First-principles data

According to hybrid DFT (HSE06), the (010) surface of CdHgZnSe3 (space group Cm) (8.4 Å film) has a computed smallest direct gap of 1.979 eV.
At the DFT (r2SCAN) level, Ba2Ag4Sn3Ge (space group Amm2, no. 38) shows a volume of 26.0 Å³/atom.
At the hybrid DFT (HSE06) level, Sb incorporated on the Sn sublattice (site 2 of 3) in Ir5Sn7 (space group I4mm, no. 107) (site fraction 1/21) shows a density of states within about 0.4 eV of the Fermi level of 0.259 states/eV per atom.
At the hybrid DFT (HSE06) level, a sheet of ZnBr2 shows an ionization energy of 7.85 eV.
At the DFT-LDA level, a neutral vacant Cu site (site 4 of 4) in Mg3YCu8 (space group Cm, no. 8) (36-atom simulation cell, with respect to the elemental phases) (remark: doubtful: it includes the strain energy of another functional's geometry) shows a formation energy of 1.69 eV.
According to hybrid DFT (HSE06), BaCaMg (space group I4mm) has a density of states within about 0.4 eV of the Fermi level of 0.915 states/eV per atom.
At the PET-OMAD-S (machine-learned potential) level, a neutral vacant Y site in Ba3MgY3Se8 (space group R-3m, no. 166) (30-atom simulation cell, with respect to the elemental phases) shows a formation energy of 4.75 eV.
According to DFT (r2SCAN), MgHgO2 (space group C2/c, no. 15) has a volume of 13.0 Å³/atom.